DFT results

DFT (r2SCAN) gives SrPtSn3 (Fmm2) a volume of 26 Å³ per atom.
hybrid DFT (HSE06) gives Ni2PtAl3 (Cmmm) a theoretical band gap of 0.0 eV.
hybrid DFT (HSE06) predicts that B6NP5 (Pmm2) has a theoretical smallest direct gap of 1.768 eV.
BLYP gives TiMo2 (Fd-3m) a volume of 18 Å³ per atom.